Simulation summary

We ran LDA on r²SCAN+rVV10 geometries on a free-standing (100) film of 8 cation layers cut from rock salt (Fm-3m) MgO (2×2 cell, with 5 H2O taken up on each face per 35 Å² cell) (remark: not checked against measurements) and found that its energy relative to the bulk rock salt (Fm-3m) phase and free H2O at 0 K is -235.8 meV per cation.